Computed values

At the HSE06 level, zinc-blende CdSe [F-43m] shows a calculated electronic band gap of 1.50 eV. When CdSe (F-43m) is measured, the band gap is 1.7 eV (sphalerite, 300 K, direct).
At the ωB97X level, Sr2SeTe [P4/mmm] shows a calculated electronic band gap of 6.98 eV.
At the DD-RSH-CAM level, AgNaSe [Cmme] (on the lattice of NaAgS) shows a calculated electronic band gap of 3.53 eV.
According to DD-PBE0, LiRbTeO4 [I-4] has a calculated electronic band gap of 7.29 eV.